At the DFT (r2SCAN) level, HfZr₂TiO (P4/mmm, no. 123) shows a mean Bader charge (Hf) of -0.38 e, a mean Bader charge (Zr) of 0.65 e, a mean Bader charge (Ti) of 0.60 e and a mean Bader charge (O) of -1.53 e.
At the DFT (r2SCAN) level, Sc₂Cr₃Si₄ (P4₁2₁2, no. 92) shows a mean Bader charge (Sc) of 1.49 e, a mean Bader charge (Cr) of 0.46 e and a mean Bader charge (Si) of -1.09 e.
According to r2SCAN+rVV10, K₃AlSb₂ (Ibam, no. 72) has a mean Bader charge (K) of 0.75 e, a mean Bader charge (Al) of 1.58 e and a mean Bader charge (Sb) of -1.91 e.
According to DFT (r2SCAN), MgCoAl₄ (Pmma, no. 51) has a mean Bader charge (Mg) of 1.56 e, a mean Bader charge (Co) of -4.82 e and a mean Bader charge (Al) of 0.82 e.
At the DFT (r2SCAN) level, Hf₄Sn₂CN (P3̄m1, no. 164) shows a mean Bader charge (Hf) of 1.57 e, a mean Bader charge (Sn) of -1.01 e, a mean Bader charge (C) of -2.26 e and a mean Bader charge (N) of -2.02 e.
According to r2SCAN+U, Na₂Mg₂Fe₂(SO₄)₃(SeO₄)₃ (R3, no. 146) has a mean Bader charge (Na) of 0.92 e, a mean Bader charge (Mg) of 1.80 e, a mean Bader charge (Fe) of 2.08 e, a mean Bader charge (Se) of 3.06 e, a mean Bader charge (S) of 4.14 e and a mean Bader charge (O) of -1.30 e.
At the r2SCAN+rVV10 level, BaSbI (Cmcm, no. 63) shows a mean Bader charge (Ba) of 1.36 e, a mean Bader charge (Sb) of -0.60 e and a mean Bader charge (I) of -0.76 e.
According to r2SCAN+rVV10, Ba₆AuAs₂P (P2₁/c, no. 14) has a mean Bader charge (Ba) of 1.22 e, a mean Bader charge (Au) of -1.64 e, a mean Bader charge (As) of -1.90 e and a mean Bader charge (P) of -1.90 e.
According to DFT (r2SCAN), Ba₃CaGa₄ (C2/m, no. 12) has a mean Bader charge (Ba) of 1.16 e, a mean Bader charge (Ca) of 1.19 e and a mean Bader charge (Ga) of -1.17 e.
According to r2SCAN+rVV10, BiClF₂ (Cmcm, no. 63) has a mean Bader charge (Bi) of 2.15 e, a mean Bader charge (Cl) of -0.61 e and a mean Bader charge (F) of -0.77 e.
According to DFT (r2SCAN), V2Zn (Fmmm) has a mean Bader charge (V) of 0.27 e and a mean Bader charge (Zn) of -0.55 e.
According to DFT (r2SCAN), Sc₃B₅O₁₂ (Pmna, no. 53) has a mean Bader charge (Sc) of 2.15 e, a mean Bader charge (B) of 2.44 e and a mean Bader charge (O) of -1.55 e.
At the DFT (r2SCAN) level, La4Ni3Ag (Pmm2) shows a mean Bader charge (La) of 1.17 e, a mean Bader charge (Ni) of -1.17 e and a mean Bader charge (Ag) of -1.18 e.
According to r2SCAN+rVV10, AsTe₃ (R3̄m, no. 166) has a mean Bader charge (As) of -0.05 e and a mean Bader charge (Te) of 0.02 e.
According to r2SCAN+U, Ba₂MnPoO₆ (Fm3̄m, no. 225) has a mean Bader charge (Ba) of 1.58 e, a mean Bader charge (Mn) of 1.97 e, a mean Bader charge (Po) of 2.46 e and a mean Bader charge (O) of -1.27 e.
According to r2SCAN+U, Sr2CuF6 (Pba2) has a mean Bader charge (Sr) of 1.73 e, a mean Bader charge (Cu) of 1.42 e and a mean Bader charge (F) of -0.81 e.